- YIr3AlB (#194): DFT (PBEsol) (remark: doubtful: the cell and its end members may not have kept one structure) mixing energy relative to YIr3B2 and YIr3Al2 in the P6/mmm structure 194.0 meV atom⁻¹